Crystal, Symmetry, Method, Result
Ra2InRuO6, Fm-3m, r²SCAN, site-averaged Ru spin moment (incl. induced contributions) 2.93 μ_B
CsRb2CrH6, Fm-3m, r²SCAN, site-averaged Cr spin moment (incl. induced contributions) 3 μ_B
CuMg14NiO16, Pmmm, r²SCAN, site-averaged Cu spin moment (incl. induced contributions) 0.86 μ_B; site-averaged Ni spin moment (incl. induced contributions) 1.86 μ_B
Y5Sc, Cmmm, r²SCAN, site-averaged Sc spin moment (incl. induced contributions) 0.72 μ_B
BiNiO(AsO4), P-1, r2SCAN+U, site-averaged Ni spin moment (incl. induced contributions) 2 μ_B
La2YAs2, P4/mbm, r²SCAN, site-averaged La spin moment (incl. induced contributions) 0.15 μ_B; site-averaged Y spin moment (incl. induced contributions) 0.27 μ_B
NdCu3Fe4O12, Im-3, r²SCAN, site-averaged Fe spin moment (incl. induced contributions) 4.66 μ_B
LiMnVF6, P4_2nm, r2SCAN+U, site-averaged Mn spin moment (incl. induced contributions) 5 μ_B; site-averaged V spin moment (incl. induced contributions) 2 μ_B
Ag2CoF6, P42/mnm, r²SCAN, site-averaged Co spin moment (incl. induced contributions) 2.99 μ_B
Lu2MnS4, Fd-3m, r²SCAN, site-averaged Mn spin moment (incl. induced contributions) 5 μ_B
TlCu(SeO4)(OH), P2_1/m, r2SCAN+U, site-averaged Cu spin moment (incl. induced contributions) 1 μ_B
NbCoRu2, P4/mmm, r²SCAN, site-averaged Co spin moment (incl. induced contributions) 1.22 μ_B